P diffusion along the Σ3 (111)[1-10] symmetric tilt grain boundary in fcc Cu by r2SCAN (remark: this method missed its lab check) => migration barrier of the pair of substitutional P and a vacancy on Cu sites (along [1-10]) 0.60 eV, migration barrier of the pair of substitutional P and a vacancy on Cu sites (along [11-2]) 0.60 eV, migration barrier of the P interstitial or interstitialcy (along [1-10]) 0.32 eV, migration barrier of the P interstitial or interstitialcy (along [11-2]) 0.32 eV